When a Zn atom (neighbours O at 1.92, 1.94 and 1.95 Å; nearest metal Ga at 2.89 Å; 1.7 Å from the defect) at an O vacancy (charge +1; the missing O was bonded to 2 Ga and 1 Zn; nearest metals Ga at 1.6 Å, Zn at 1.7 Å, Ga at 2.1 Å, Zn at 3.6 Å and Zn at 3.6 Å) in InGaZnO4 quenched into the amorphous state at 3 K ps⁻¹ is calculated with LAK on r2SCAN geometries (remark: a learned potential made the glass; this form is never the stable one in HSE06), the net s spin on the atom (in its PAW sphere) is 0.028 electrons, the net p spin on the atom (in its PAW sphere) is 0.040 electrons and the net d spin on the atom (in its PAW sphere) is 0.013 electrons.
We ran r²SCAN on an H atom (neighbours Ga at 1.58 Å (which has 3 O), Ga at 1.77 Å (4 O); nearest O at 2.30 and 2.46 Å) at an O vacancy holding two H (charge +1; as unbonded H and H on metal; the missing O was bonded to 3 Ga; nearest metals Ga at 1.7 Å, Ga at 2.1 Å, Ga at 2.5 Å, Ga at 3.0 Å and Ga at 3.4 Å) in amorphous gallium-zinc oxide (5:1 Ga:Zn) (remark: a learned potential made the glass; this form is never the stable one in HSE06) and found that its net s spin on the atom (in its PAW sphere) is 0.001 electrons.